DFT results

1. SrGe2I6, neutral iodine vacancy (V_I) (next to 3 Ge) in a sheet, cell size N_atoms = 27: GGA-PBEsol CBM depth below vacuum 4.4 eV
2. NiAs-type AlP, neutral aluminum vacancy (V_Al), in the phosphorus-rich limit, using a cell of 72 atoms: HSE (remark: doubtful: it includes the strain energy of another functional's geometry) defect formation energy 2.4 eV
3. MgIrO4 (space group P21/c), neutral Mg-on-Ir antisite, 24-atom cell, from the pure elements: r²SCAN defect formation energy 0.1 eV
4. PbScIO6(11-20) surface (space group P312, No. 149), 10.7 Å thick layer: r²SCAN surface formation energy 1.1 J m-2